Task: estimate the DFT-PBEsol result for a two-dimensional structure of LuLaTe6 (biaxial strain ε∥ = -1.5%).
Answer: density of states within about 0.2 eV of the Fermi level 0.225 states/eV per atom

Q: What does PET-OMat-S (machine-learned potential) give for ordered PdGe0.5Si0.5 [Pm]?
A: The energy of formation is -0.44 eV/atom.

Task: estimate the DFT-PBE result for Li3PS2Se2 [Fmm2] (uniaxially strained by -3% along [001]).
Answer: longest distance from P to its first shell of neighbours 2.229 Å and mean transverse strain 0.632 %

Task: estimate the MACE-MPA-0 (machine-learned potential) result for ZrTaPtZn [P4mm].
Answer: volume 17.5 Å³/atom